CuZnAuF₆ in #15 by r2SCAN meta-GGA → n-type DOS effective mass 8.6 m_0, effective conduction band density of states (300 K) 6.3e+20 cm^-3, CB1–CB2 separation within the CBM spin channel 0.00 eV, mh 43 m_0, effective hole mass for density of states calculations 18 m_0, NV (300 K) 2e+21 cm^-3
ordered Cs₁.₅K₀.₅InCl₃ in #12 by r2SCAN+rVV10 → n-type DOS effective mass 0.68 m_0, effective conduction band density of states (300 K) 1.4e+19 cm^-3, ΔE to next CB 1.03 eV, mh 3.6 m_0, effective hole mass for density of states calculations 5.1 m_0, NV (300 K) 2.9e+20 cm^-3
Al5C3N in P63mc by r2SCAN meta-GGA → n-type DOS effective mass 0.89 m_0, effective conduction band density of states (300 K) 2.1e+19 cm^-3, ΔE to next CB 0.00 eV, mh 2.1 m_0, effective hole mass for density of states calculations 5.0 m_0, NV (300 K) 2.8e+20 cm^-3
Ra2NiWO6 in Fm-3m by r2SCAN+U → n-type DOS effective mass 4.1 m_0, effective conduction band density of states (300 K) 2.1e+20 cm^-3, CB1–CB2 separation within the CBM spin channel 0.07 eV, mh 3.5 m_0, effective hole mass for density of states calculations 8.0 m_0, NV (300 K) 5.7e+20 cm^-3
BaGeS3 in C2/m by r2SCAN+rVV10 → n-type DOS effective mass 1.2 m_0, effective conduction band density of states (300 K) 3.1e+19 cm^-3, ΔE to next CB 0.34 eV, mh 1.4 m_0, effective hole mass for density of states calculations 6.6 m_0, NV (300 K) 4.2e+20 cm^-3
Ba₄TiN₄ in #2 by r2SCAN meta-GGA → n-type DOS effective mass 1.6 m_0, effective conduction band density of states (300 K) 5.1e+19 cm^-3, ΔE to next CB 0.26 eV, mh 1.3 m_0, effective hole mass for density of states calculations 1.3 m_0, NV (300 K) 3.9e+19 cm^-3
MgCd2PuO6 in R3 by r2SCAN meta-GGA → n-type DOS effective mass 25 m_0, effective conduction band density of states (300 K) 3.1e+21 cm^-3, CB1–CB2 separation within the CBM spin channel 0.00 eV, energy distance to the bottom of the conduction band of opposite spin 0.66 eV, mh 6.8 m_0, effective hole mass for density of states calculations 11 m_0
YNb3Se6 in P63/mcm by r2SCAN meta-GGA → n-type DOS effective mass 1.0 m_0, effective conduction band density of states (300 K) 2.6e+19 cm^-3, ΔE to next CB 0.40 eV, mh 0.57 m_0, effective hole mass for density of states calculations 0.56 m_0, NV (300 K) 1.1e+19 cm^-3
K₂PdBr₄F₂ in #12 by r2SCAN+rVV10 → n-type DOS effective mass 1.8 m_0, effective conduction band density of states (300 K) 6.3e+19 cm^-3, ΔE to next CB 0.91 eV, mh 1.1 m_0, effective hole mass for density of states calculations 1.6 m_0, NV (300 K) 4.9e+19 cm^-3
AlAsS₄ in #16 by r2SCAN+rVV10 → n-type DOS effective mass 2.4 m_0, effective conduction band density of states (300 K) 9.4e+19 cm^-3, ΔE to next CB 0.19 eV, mh 2.3 m_0, effective hole mass for density of states calculations 2.2 m_0, NV (300 K) 8.1e+19 cm^-3
narsarsukite (Na₂TiSi₄O₁₁) by r2SCAN meta-GGA → n-type DOS effective mass 14 m_0, effective conduction band density of states (300 K) 1.3e+21 cm^-3, ΔE to next CB 0.00 eV, mh 44 m_0, effective hole mass for density of states calculations 23 m_0, NV (300 K) 2.7e+21 cm^-3
KAuP₂ in #15 by r2SCAN meta-GGA → n-type DOS effective mass 0.48 m_0, effective conduction band density of states (300 K) 8.3e+18 cm^-3, ΔE to next CB 1.15 eV, mh 0.29 m_0, effective hole mass for density of states calculations 1.8 m_0, NV (300 K) 6.1e+19 cm^-3
monoclinic PrSc₃(BO₃)₄ by r2SCAN meta-GGA → n-type DOS effective mass 11 m_0, effective conduction band density of states (300 K) 9.3e+20 cm^-3, ΔE to next CB 0.00 eV, mh 3.3 m_0, effective hole mass for density of states calculations 3.5 m_0, NV (300 K) 1.6e+20 cm^-3
Na6Ni3MnSb2O12 in P2 by r2SCAN+U → n-type DOS effective mass 0.34 m_0, effective conduction band density of states (300 K) 5e+18 cm^-3, CB1–CB2 separation within the CBM spin channel 1.02 eV, energy distance to the bottom of the conduction band of opposite spin 0.01 eV, mh 11 m_0, effective hole mass for density of states calculations 8.8 m_0
Pr₃Si₂S₈Cl in #15 by r2SCAN meta-GGA → n-type DOS effective mass 2.8 m_0, effective conduction band density of states (300 K) 1.2e+20 cm^-3, ΔE to next CB 0.00 eV, mh 2.5 m_0, effective hole mass for density of states calculations 6.7 m_0, NV (300 K) 4.3e+20 cm^-3
C₃₀H₂₄O₄P₂ in #2 by r2SCAN+rVV10 → n-type DOS effective mass 11 m_0, effective conduction band density of states (300 K) 8.6e+20 cm^-3, ΔE to next CB 0.03 eV, mh 26 m_0, effective hole mass for density of states calculations 14 m_0, NV (300 K) 1.3e+21 cm^-3
CaYCuTeS₂ in #63 by r2SCAN meta-GGA → n-type DOS effective mass 1.2 m_0, effective conduction band density of states (300 K) 3.3e+19 cm^-3, ΔE to next CB 0.28 eV, mh 0.51 m_0, effective hole mass for density of states calculations 1.1 m_0, NV (300 K) 3e+19 cm^-3
C₁₂H₁₅Cl₂NO₄ in #2 by r2SCAN+rVV10 → n-type DOS effective mass 15 m_0, effective conduction band density of states (300 K) 1.5e+21 cm^-3, ΔE to next CB 0.08 eV, mh 10 m_0, effective hole mass for density of states calculations 9.0 m_0, NV (300 K) 6.7e+20 cm^-3
Tl₂MnFeCl₆ in #12 by r2SCAN+U+rVV10 → n-type DOS effective mass 0.63 m_0, effective conduction band density of states (300 K) 1.2e+19 cm^-3, CB1–CB2 separation within the CBM spin channel 0.57 eV, energy distance to the bottom of the conduction band of opposite spin 0.95 eV, mh 5.5 m_0, effective hole mass for density of states calculations 6.2 m_0
CsGaHP₃O₁₀ in #5 by r2SCAN meta-GGA → n-type DOS effective mass 0.49 m_0, effective conduction band density of states (300 K) 8.7e+18 cm^-3, ΔE to next CB 1.71 eV, mh 9.0 m_0, effective hole mass for density of states calculations 12 m_0, NV (300 K) 1.1e+21 cm^-3
NaLaSiS₄ in #4 by r2SCAN meta-GGA → n-type DOS effective mass 2.6 m_0, effective conduction band density of states (300 K) 1.1e+20 cm^-3, ΔE to next CB 0.27 eV, mh 1.4 m_0, effective hole mass for density of states calculations 4.2 m_0, NV (300 K) 2.2e+20 cm^-3
InCrO3 in R-3 by r2SCAN+U → n-type DOS effective mass 0.23 m_0, effective conduction band density of states (300 K) 2.7e+18 cm^-3, CB1–CB2 separation within the CBM spin channel 1.19 eV, energy distance to the bottom of the conduction band of opposite spin 0.13 eV, mh 2.4 m_0, effective hole mass for density of states calculations 4.7 m_0
MgMn6Nb4O18 in P3 by r2SCAN+U → n-type DOS effective mass 6.0 m_0, effective conduction band density of states (300 K) 3.7e+20 cm^-3, CB1–CB2 separation within the CBM spin channel 0.14 eV, energy distance to the bottom of the conduction band of opposite spin 1.11 eV, mh 7.9 m_0, effective hole mass for density of states calculations 5.1 m_0
Nb₂Ir₂InSb in #122 by r2SCAN meta-GGA → n-type DOS effective mass 0.46 m_0, effective conduction band density of states (300 K) 7.8e+18 cm^-3, ΔE to next CB 0.00 eV, mh 0.39 m_0, effective hole mass for density of states calculations 0.69 m_0, NV (300 K) 1.4e+19 cm^-3